DFT results

* TlCrS2 (R3m): PBEsol+DMFT at 600 K with a fixed double counting magnetic ions' share of the states at the poorer edge of the gap by DMFT, taken as 0 if there is no gap or a wide band sets it 19 %
* Sb2TeSe2 (C2/m): rev-vdW-DF2 binding energy of chains 484 meV/Å, free chain's energy above the lowest solid 523 meV/Å